Computed values

HISS predicts that the O(i) defect in ordered Hf0.5Zr0.5O2 (space group No. 7) (net magnetization 1 μB (q = -1), 0 μB (q = -2)) (remark: one charge is never the lowest (negative U); such values missed their lab check) has a relaxation energy (charge -1, from the geometry of charge -2) of 1.68 eV, a Huang Rhys factor (charge -1, from the geometry of charge -2) of 47, an effective phonon energy (charge -1, along the -1/-2 configuration coordinate) of 32 meV, a relaxation energy (charge -2, from the geometry of charge -1) of 2.02 eV, a Huang Rhys factor (charge -2, from the geometry of charge -1) of 50 and an effective phonon energy (charge -2, along the -1/-2 configuration coordinate) of 37 meV.